Computed values

Q: What does DFT-r2SCAN give for Ti3Se (I-4)?
A: The magnetic moment per atom is 0.00 μB/atom.

Task: estimate the DFT-r2SCAN result for tetragonal Ni5Mn2Ge (P4/mmm).
Answer: crystal density 8.63 g/cm3, energy relative to the most stable decomposition products 39 meV atom⁻¹, cohesive energy (E_coh) 4.43 eV per atom and DOS(E_F) 0.50 per eV per atom

Q: What does AMSET (on r2SCAN's bands) give for rhombohedral LiGeCl3 (R3c)?
A: The μ_n in the cell is 2.5 cm²/Vs and the μ_h in the photovoltaic cell is 1.5 cm²/Vs.

Q: What does G0W0 from HSE06 give for orthorhombic GaBaF5 (P2_12_12_1)?
A: The smallest direct quasiparticle gap from G0W0 on top of HSE06 is 11.32 eV and the minimum direct gap minus fundamental gap (G0W0 on HSE06) is 0.00 eV.

Q: What does r2SCAN+rVV10 give for cubic Bi4GaIn3 (P-43m)?
A: The modulus of rigidity is 7 GPa and the E-modulus is 19 GPa.

Task: estimate the DFT-r2SCAN result for NiAs-type niobium monosulfide.
Answer: crystal density 6.65 g/cm3, energy relative to the most stable decomposition products 79 meV atom⁻¹, cohesive energy (E_coh) 5.77 eV per atom and DOS(E_F) 0.68 per eV per atom

Task: estimate the DFT-r2SCAN result for tetragonal Ga2CuPdLa (P4/nmm).
Answer: magnetic moment per atom 0.00 μB/atom

Q: What does r2SCAN+rVV10 give for rhombohedral Al4CdAs4Se (R3m)?
A: The magnetic moment per atom is 0.00 μB/atom.

Task: estimate the DFT-r2SCAN result for rhombohedral Cr3Al2CuS8 (R3m).
Answer: crystal density 3.59 g/cm3, energy relative to the most stable decomposition products -4 meV atom⁻¹ and cohesive energy (E_coh) 4.32 eV per atom

Q: What does r2SCAN+rVV10 give for orthorhombic Al4SiC4 (Pnma)?
A: The E_form is -0.21 eV per atom.

Q: What does r2SCAN+DMFT at 600 K with a fixed double counting give for orthorhombic MnCrB2 (Amm2)?
A: The spectral weight on magnetic ions normalised to the total at the poorer edge of the DMFT energy gap, assigned 0 if there is no gap or a broad band sets it is 0.00 %.

Task: estimate the DFT-r2SCAN result for orthorhombic strontium thiogallate (Cccm).
Answer: mean atomic volume 23.9 Å3/atom

Q: What does DFT-r2SCAN give for L12 Pd3Mn?
A: The modulus of rigidity is 56 GPa and the E-modulus is 150 GPa.

Task: estimate the DFT-r2SCAN result for Sc3TiN4 (Cmmm).
Answer: mean atomic volume 10.8 Å3/atom

Q: What does DFT-HSE06 give for rhombohedral cesium hexafluoroarsenate (R-3)?
A: The calculated energy band gap is 8.36 eV.

Q: What does DFT-r2SCAN give for Ti3C2H (P-3m1)?
A: The crystal density is 4.64 g/cm3, the energy relative to the most stable decomposition products is 56 meV atom⁻¹, the cohesive energy (E_coh) is 6.11 eV per atom and the DOS(E_F) is 0.51 per eV per atom.

Task: estimate the r2SCAN+U result for LiFeSi4O10 (P2/c).
Answer: E_form -2.82 eV per atom

Q: What does derived from DFT (r2SCAN) give for rhombohedral ZnMg4S5 (R3m)?
A: The band gap of the r2SCAN starting point for G0W0 is 3.26 eV.

Task: estimate the PBEsol+DMFT at 600 K with a fixed double counting, paramagnetic result for tetragonal Mn5B3 (I4/mcm).
Answer: DMFT gap in the paramagnetic phase 0.0 eV, DMFT mass renormalization 2.67, linear specific-heat coefficient γ (DMFT, per f.u.) 75.7 mJ/(mol K²), maximum DMFT instantaneous local moment √⟨m_z²⟩ 2.28 μB and maximum persistent local magnetic moment along one axis in the paramagnetic state (DMFT) 1.20 μB

Q: What does DFT-r2SCAN give for orthorhombic Ga5Ni3Zr2 (Cmc2_1)?
A: The magnetic moment per atom is 0.00 μB/atom.

Q: What does DFT-r2SCAN give for the (101) surface of Os2Si3 (P-4c2) (remark: may be polar)?
A: The surface energy per unit area is 2.37 J/m^2.

Q: What does DFT-r2SCAN give for monoclinic AlFe4Ge (010) (C2/m)?
A: The surface energy per unit area is 1.90 J/m^2.

Task: estimate the r2SCAN+DMFT at 600 K with a fixed double counting result for orthorhombic MnCo2Si (Imm2) (double counting: fixed, bands: r2scan, kelvin: 600).
Answer: spectral weight on magnetic ions normalised to the total at the poorer edge of the DMFT energy gap, assigned 0 if there is no gap or a broad band sets it 0.00 % and site-averaged persistent magnetic moment μ_Mn in DMFT 2.63 μB

Q: What does the RPA on the volume (on r2SCAN's orbitals) give for LiBaInBi2 (I-4m2)?
A: The V_RPA is 30.99 Å3/atom.